[HISS] MnFe₄Al₃ (P4/mmm, no. 123), +1% uniaxial strain along [001] (remark: doubtful: it relaxed to a cell whose proportions differ from the given one's by over 8%): density of states within about 0.2 eV of the Fermi level = 0.204 states/eV per atom, spin polarisation near the Fermi level = -5.88 %, largest spin moment on one atom = 4.207 μB, energy relative to the unstrained cell = 21.89 meV/atom, uniaxial stress, positive in tension = 8.466 GPa
[PBEsol] Mg₃Y₄Ag (P4/mmm, no. 123), -1.5% biaxial strain in the (110) plane: density of states within about 0.2 eV of the Fermi level = 1.035 states/eV per atom, energy relative to the unstrained cell = 3.991 meV/atom, mean in-plane stress, positive in tension = -1.677 GPa